DFT results

| Compound | Symmetry | Theory | Density [g/cm³] |
|---|---|---|---|
| MoO2S | Amm2, orthorhombic | r²SCAN+D4 | 3.85 |